Computed values

compound & symmetry & method & average volume per atom [Å³/atom] \\
\hline
Mg3Rh2In2 & R-3m & r2SCAN meta-GGA & 18.4 \\
Cs$_2$Pd$_2$NpS$_4$ & #12 & r2SCAN+rVV10 & 25.7 \\
Hf$_2$MoPd & #225 & r2SCAN meta-GGA & 17.8 \\
Ca$_2$SnS$_3$ & #164 & r2SCAN meta-GGA & 23.9 \\
CdBeSe$_2$ & #31 & r2SCAN meta-GGA & 22.3 \\
BaPtS$_3$ & #194 & r2SCAN meta-GGA & 23.8 \\
Ba$_2$SrTaO$_6$ & #12 & r2SCAN meta-GGA & 16.4 \\
Li$_3$Sc$_3$ZrSe$_8$ & #166 & r2SCAN meta-GGA & 22.1 \\
La$_3$Zn$_8$ & #71 & r2SCAN meta-GGA & 21.7 \\
ordered Rb$_{0.75}$K$_{0.25}$O$_2$ & #121 & r2SCAN meta-GGA & 20.6 \\
RbK3In2Cl6 & C2/m & r2SCAN+rVV10 & 31.6 \\
LaMg2In3 & P63/mmc & r2SCAN meta-GGA & 25.9 \\
La$_3$NiIr$_2$Zn$_3$ & #189 & r2SCAN meta-GGA & 20.5 \\
Rb3IF8 & P63mc & r2SCAN meta-GGA & 18.1 \\
Ta$_3$Cr$_8$Al & #156 & r2SCAN meta-GGA & 13.4 \\
Sc$_2$Pd$_5$Sn & #55 & r2SCAN meta-GGA & 16.7 \\
LiNpSn$_2$Br$_8$ & #10 & r2SCAN+U & 34.1 \\
Pd$_4$Zn$_3$Al$_2$ & #12 & r2SCAN meta-GGA & 14.1 \\
RbF$_2$ & #139 & r2SCAN meta-GGA & 19.2 \\
cubic Sr2CdWO6 & - & r2SCAN meta-GGA & 13.9 \\
Pm6NiBr10 & P-1 & r2SCAN+rVV10 & 32.4 \\
CoNiGe$_2$ & #26 & r2SCAN meta-GGA & 13.1 \\
Fr2PdF5 & P4/mmm & r2SCAN meta-GGA & 23.4 \\
Ba2IrSnN & P4/mmm & r2SCAN+rVV10 & 27.0 \\